Q: What does r²SCAN+U give for Rb2NiF4 [I4/mmm]?
A: The conduction-band density-of-states effective mass is 7.6 m0, the electron effective density of states (Nc) at 300 K is 5.3e+20 per cm³, the energy distance to the next-lowest conduction band with the same spin orientation is 0.26 eV, the valence-band hole effective mass is 29 m0, the hole DOS effective mass is 25 m0 and the effective density of states in the valence band at 300 K is 3.1e+21 per cm³.

Q: What does r²SCAN+rVV10 give for Sr2SnS4 [No. 65]?
A: The conduction-band density-of-states effective mass is 0.34 m0, the electron effective density of states (Nc) at 300 K is 4.9e+18 per cm³, the CB1–CB2 separation is 2.12 eV, the valence-band hole effective mass is 0.78 m0, the hole DOS effective mass is 1.0 m0 and the effective density of states in the valence band at 300 K is 2.5e+19 per cm³.

Q: What does r²SCAN+rVV10 give for UHI2 [R3m]?
A: The conduction-band density-of-states effective mass is 1.1 m0, the electron effective density of states (Nc) at 300 K is 3e+19 per cm³, the energy distance to the next-lowest conduction band with the same spin orientation is 0.20 eV, the valence-band hole effective mass is 8.5 m0, the hole DOS effective mass is 11 m0 and the effective density of states in the valence band at 300 K is 9.4e+20 per cm³.

Q: What does r²SCAN+rVV10 give for Cs2Ag2SrBr6 [No. 12]?
A: The conduction-band density-of-states effective mass is 0.40 m0, the electron effective density of states (Nc) at 300 K is 6.3e+18 per cm³, the CB1–CB2 separation is 1.39 eV, the valence-band hole effective mass is 1.4 m0, the hole DOS effective mass is 1.7 m0 and the effective density of states in the valence band at 300 K is 5.7e+19 per cm³.

Task: estimate the DFT-r2SCAN result for LiNpO2(AsO4) [No. 2].
Answer: conduction-band density-of-states effective mass 2.9 m0, electron effective density of states (Nc) at 300 K 1.2e+20 per cm³, energy distance to the next-lowest conduction band with the same spin orientation 0.10 eV, energy of the opposite-spin conduction band minimum above the CBM 0.30 eV, hole DOS effective mass 25 m0 and effective density of states in the valence band at 300 K 3.1e+21 per cm³

Task: estimate the r²SCAN+rVV10 result for RaAg2SnS4 [No. 23].
Answer: conduction-band density-of-states effective mass 0.31 m0, electron effective density of states (Nc) at 300 K 4.3e+18 per cm³, CB1–CB2 separation 1.65 eV, valence-band hole effective mass 0.50 m0, hole DOS effective mass 0.50 m0 and effective density of states in the valence band at 300 K 8.9e+18 per cm³

Task: estimate the r²SCAN+rVV10 result for K8Sb2Se [No. 71].
Answer: conduction-band density-of-states effective mass 0.21 m0, electron effective density of states (Nc) at 300 K 2.4e+18 per cm³, CB1–CB2 separation 1.04 eV, valence-band hole effective mass 2.9 m0, hole DOS effective mass 4.7 m0 and effective density of states in the valence band at 300 K 2.5e+20 per cm³

Q: What does DFT-r2SCAN give for Na2BaPa2O7 [No. 139]?
A: The conduction-band density-of-states effective mass is 12 m0, the electron effective density of states (Nc) at 300 K is 1.1e+21 per cm³, the CB1–CB2 separation is 0.00 eV, the valence-band hole effective mass is 1.5 m0, the hole DOS effective mass is 3.1 m0 and the effective density of states in the valence band at 300 K is 1.4e+20 per cm³.

Q: What does r²SCAN+rVV10 give for MnPSe3 [R-3]?
A: The conduction-band density-of-states effective mass is 4.2 m0, the electron effective density of states (Nc) at 300 K is 2.2e+20 per cm³, the energy distance to the next-lowest conduction band with the same spin orientation is 0.36 eV, the valence-band hole effective mass is 2.3 m0, the hole DOS effective mass is 7.3 m0 and the effective density of states in the valence band at 300 K is 5e+20 per cm³.

Q: What does r²SCAN+rVV10 give for Na2PbTeSe [No. 63]?
A: The conduction-band density-of-states effective mass is 0.37 m0, the electron effective density of states (Nc) at 300 K is 5.6e+18 per cm³, the CB1–CB2 separation is 0.04 eV, the valence-band hole effective mass is 0.23 m0, the hole DOS effective mass is 0.76 m0 and the effective density of states in the valence band at 300 K is 1.7e+19 per cm³.

Task: estimate the DFT-r2SCAN result for Ca4Al6WO16 [No. 217].
Answer: conduction-band density-of-states effective mass 0.57 m0, electron effective density of states (Nc) at 300 K 1.1e+19 per cm³, CB1–CB2 separation 0.46 eV, valence-band hole effective mass 4.2 m0, hole DOS effective mass 4.1 m0 and effective density of states in the valence band at 300 K 2.1e+20 per cm³

Q: What does DFT-r2SCAN give for BaZnSbH [P3m1]?
A: The conduction-band density-of-states effective mass is 0.26 m0, the electron effective density of states (Nc) at 300 K is 3.3e+18 per cm³, the CB1–CB2 separation is 1.83 eV, the valence-band hole effective mass is 0.40 m0, the hole DOS effective mass is 0.75 m0 and the effective density of states in the valence band at 300 K is 1.6e+19 per cm³.

Task: estimate the DFT-r2SCAN result for NaCaFeH6 [No. 216].
Answer: conduction-band density-of-states effective mass 4.8 m0, electron effective density of states (Nc) at 300 K 2.6e+20 per cm³, energy distance to the next-lowest conduction band with the same spin orientation 1.27 eV, hole DOS effective mass 45 m0, effective density of states in the valence band at 300 K 7.6e+21 per cm³ and VB1–VB2 splitting in the spin channel of the VBM 0.00 eV

Q: What does r²SCAN+rVV10 give for (C2H5N4)(NO3) [No. 9]?
A: The conduction-band density-of-states effective mass is 9.9 m0, the electron effective density of states (Nc) at 300 K is 7.8e+20 per cm³, the CB1–CB2 separation is 0.00 eV, the valence-band hole effective mass is 15 m0, the hole DOS effective mass is 12 m0 and the effective density of states in the valence band at 300 K is 1.1e+21 per cm³.

Q: What does r²SCAN+rVV10 give for Al2TeS2 [No. 109]?
A: The conduction-band density-of-states effective mass is 0.52 m0, the electron effective density of states (Nc) at 300 K is 9.4e+18 per cm³, the CB1–CB2 separation is 0.24 eV, the valence-band hole effective mass is 2.4 m0, the hole DOS effective mass is 8.6 m0 and the effective density of states in the valence band at 300 K is 6.3e+20 per cm³.

Q: What does r²SCAN+rVV10 give for BaAu2Te2 [No. 62]?
A: The conduction-band density-of-states effective mass is 0.22 m0, the electron effective density of states (Nc) at 300 K is 2.6e+18 per cm³, the CB1–CB2 separation is 0.09 eV, the valence-band hole effective mass is 0.52 m0, the hole DOS effective mass is 0.91 m0 and the effective density of states in the valence band at 300 K is 2.2e+19 per cm³.

Task: estimate the DFT-r2SCAN result for tetragonal double perovskite Sr2GaSbO6.
Answer: conduction-band density-of-states effective mass 0.30 m0, electron effective density of states (Nc) at 300 K 4.1e+18 per cm³, CB1–CB2 separation 3.89 eV, valence-band hole effective mass 1.7 m0, hole DOS effective mass 6.8 m0 and effective density of states in the valence band at 300 K 4.5e+20 per cm³

Q: What does DFT-r2SCAN give for NiAlAm3S7 [No. 173]?
A: The conduction-band density-of-states effective mass is 13 m0, the electron effective density of states (Nc) at 300 K is 1.2e+21 per cm³, the energy distance to the next-lowest conduction band with the same spin orientation is 0.00 eV, the energy of the opposite-spin conduction band minimum above the CBM is 0.92 eV, the valence-band hole effective mass is 8.2 m0 and the hole DOS effective mass is 7.3 m0.

Task: estimate the r²SCAN+U result for Sr3Fe2O5 [No. 71].
Answer: conduction-band density-of-states effective mass 1.4 m0, electron effective density of states (Nc) at 300 K 4.1e+19 per cm³, energy distance to the next-lowest conduction band with the same spin orientation 0.96 eV, valence-band hole effective mass 1.9 m0, hole DOS effective mass 8.7 m0 and effective density of states in the valence band at 300 K 6.5e+20 per cm³

Q: What does DFT-r2SCAN give for Ba2YAuO6 [No. 225]?
A: The conduction-band density-of-states effective mass is 4.7 m0, the electron effective density of states (Nc) at 300 K is 2.5e+20 per cm³, the CB1–CB2 separation is 0.00 eV, the valence-band hole effective mass is 4.7 m0, the hole DOS effective mass is 14 m0 and the effective density of states in the valence band at 300 K is 1.3e+21 per cm³.

Q: What does r²SCAN+U give for Li3Al2CrO6 [No. 12]?
A: The conduction-band density-of-states effective mass is 15 m0, the electron effective density of states (Nc) at 300 K is 1.5e+21 per cm³, the energy distance to the next-lowest conduction band with the same spin orientation is 0.00 eV, the valence-band hole effective mass is 5.2 m0, the hole DOS effective mass is 5.6 m0 and the effective density of states in the valence band at 300 K is 3.3e+20 per cm³.

Task: estimate the r²SCAN+U result for Rb2KNi2F7 [No. 139].
Answer: conduction-band density-of-states effective mass 8.1 m0, electron effective density of states (Nc) at 300 K 5.7e+20 per cm³, energy distance to the next-lowest conduction band with the same spin orientation 0.00 eV, valence-band hole effective mass 40 m0, hole DOS effective mass 34 m0 and effective density of states in the valence band at 300 K 5.1e+21 per cm³

Task: estimate the DFT-r2SCAN result for PZT 50/50 (Pb2ZrTiO6) [No. 6].
Answer: conduction-band density-of-states effective mass 2.3 m0, electron effective density of states (Nc) at 300 K 8.5e+19 per cm³, CB1–CB2 separation 0.09 eV, valence-band hole effective mass 0.62 m0, hole DOS effective mass 0.71 m0 and effective density of states in the valence band at 300 K 1.5e+19 per cm³

Q: What does r²SCAN+rVV10 give for C12H8Ag2N8O6 [C2/c]?
A: The conduction-band density-of-states effective mass is 7.8 m0, the electron effective density of states (Nc) at 300 K is 5.4e+20 per cm³, the CB1–CB2 separation is 0.00 eV, the valence-band hole effective mass is 7.7 m0, the hole DOS effective mass is 5.7 m0 and the effective density of states in the valence band at 300 K is 3.4e+20 per cm³.

Task: estimate the r²SCAN+rVV10 result for KPbAs [No. 186].
Answer: conduction-band density-of-states effective mass 0.27 m0, electron effective density of states (Nc) at 300 K 3.6e+18 per cm³, CB1–CB2 separation 0.28 eV, valence-band hole effective mass 0.44 m0, hole DOS effective mass 1.5 m0 and effective density of states in the valence band at 300 K 4.5e+19 per cm³

Task: estimate the DFT-r2SCAN result for gallium(II) sulfide (GaS) [No. 58].
Answer: conduction-band density-of-states effective mass 1.9 m0, electron effective density of states (Nc) at 300 K 6.4e+19 per cm³, CB1–CB2 separation 0.00 eV, valence-band hole effective mass 0.74 m0, hole DOS effective mass 1.3 m0 and effective density of states in the valence band at 300 K 3.7e+19 per cm³

Q: What does DFT-r2SCAN give for AgIrF6 [No. 12]?
A: The conduction-band density-of-states effective mass is 8.1 m0, the electron effective density of states (Nc) at 300 K is 5.8e+20 per cm³, the energy distance to the next-lowest conduction band with the same spin orientation is 0.02 eV, the hole DOS effective mass is 23 m0, the effective density of states in the valence band at 300 K is 2.8e+21 per cm³ and the VB1–VB2 splitting in the spin channel of the VBM is 0.21 eV.

Q: What does r²SCAN+rVV10 give for Na3La2SmS6 [No. 12]?
A: The conduction-band density-of-states effective mass is 1.4 m0, the electron effective density of states (Nc) at 300 K is 4.2e+19 per cm³, the CB1–CB2 separation is 0.32 eV, the valence-band hole effective mass is 1.6 m0, the hole DOS effective mass is 4.8 m0 and the effective density of states in the valence band at 300 K is 2.6e+20 per cm³.

Q: What does DFT-r2SCAN give for Ba2BiGaO6 [R-3m]?
A: The conduction-band density-of-states effective mass is 0.27 m0, the electron effective density of states (Nc) at 300 K is 3.6e+18 per cm³, the CB1–CB2 separation is 1.44 eV, the valence-band hole effective mass is 2.7 m0, the hole DOS effective mass is 3.8 m0 and the effective density of states in the valence band at 300 K is 1.8e+20 per cm³.

Q: What does DFT-r2SCAN give for KPb2P5O15 [Pc]?
A: The conduction-band density-of-states effective mass is 1.4 m0, the electron effective density of states (Nc) at 300 K is 4e+19 per cm³, the CB1–CB2 separation is 0.51 eV, the valence-band hole effective mass is 3.8 m0, the hole DOS effective mass is 4.7 m0 and the effective density of states in the valence band at 300 K is 2.6e+20 per cm³.

Q: What does r²SCAN+rVV10 give for RbAgPtBr6 [No. 149]?
A: The conduction-band density-of-states effective mass is 7.7 m0, the electron effective density of states (Nc) at 300 K is 5.4e+20 per cm³, the CB1–CB2 separation is 0.07 eV, the valence-band hole effective mass is 8.9 m0, the hole DOS effective mass is 8.8 m0 and the effective density of states in the valence band at 300 K is 6.6e+20 per cm³.

Q: What does r²SCAN+U give for RbCeNiF6 [No. 163]?
A: The conduction-band density-of-states effective mass is 48 m0, the electron effective density of states (Nc) at 300 K is 8.3e+21 per cm³, the energy distance to the next-lowest conduction band with the same spin orientation is 0.00 eV, the energy of the opposite-spin conduction band minimum above the CBM is 0.12 eV, the hole DOS effective mass is 35 m0 and the effective density of states in the valence band at 300 K is 5.1e+21 per cm³.